With PBEsol on HSE06 geometries, we obtain for fluorine at an interstitial site paired with indium incorporated on the gallium sublattice in wurtzite GaN (charge 0, spin 1/2, about C1 symmetry, nucleus: Ga with 4 N at 1.91 to 1.94 Å, 1.91 Å from the atom with the most spin) (remark: this charge is never the stable one) a ⁶⁹Ga quadrupolar coupling constant C<sub>Q</sub> of 13.4 MHz and a net spin within the atom's Voronoi cell of 0.003 electrons.
Calculations on a vacancy on the oxygen sublattice paired with lithium incorporated on the gallium sublattice in monoclinic Ga<sub>2</sub>O<sub>3</sub> (charge +1, spin 1/2, on the Ga site with 4 O at a mean 1.84 Å and the O site with 3 Ga at a mean 1.91 Å, about C1 symmetry, nucleus: Ga with 4 O at 1.83 to 1.86 Å, 3.34 Å from the atom with the most spin) with PBEsol on HSE06 geometries yield a ⁶⁹Ga quadrupolar coupling constant C<sub>Q</sub> of 17.0 MHz and a net spin within the atom's Voronoi cell of -0.001 electrons.